Computed values

DFT-r2SCAN run on HZO (P21), potassium interstitial defect (K_{i}), chemically ordered alloy finished: r_min(K–O), charge state q = 0 = 2.28 Å
DD-RSH-CAM run on B-niobium(V) oxide, potassium on the niobium site (K_{Nb}) finished: r_min(K–O), charge state q = +4 = 2.41 Å, displacement of K from the lattice site in charge state +4 = 0.65 Å, r_min(K–O), charge state q = -1 = 2.40 Å, displacement of K from the lattice site in charge state -1 = 0.58 Å, r_min(K–O), charge state q = -2 = 2.41 Å, displacement of K from the lattice site in charge state -2 = 0.53 Å